Computed values

DFT (r2SCAN) run on amorphous Ga-Zn oxide (Ga:Zn = 2:1), Ga atom (bonded to 5 O; to 4 O without the defect; 3.95 Å from the defect) at an O vacancy (charge +2; the missing O was bonded to 2 Ga and 1 Zn; nearest metals Zn at 2.2 Å, Ga at 2.9 Å, Ga at 3.4 Å, Ga at 3.4 Å and Zn at 3.4 Å) (remark: such values missed their lab check; a learned potential made the glass; includes a lasting rearrangement of the glass) finished: quadrupole coupling C_Q of ⁷¹Ga = -16.3 MHz, field-gradient asymmetry η = 0.41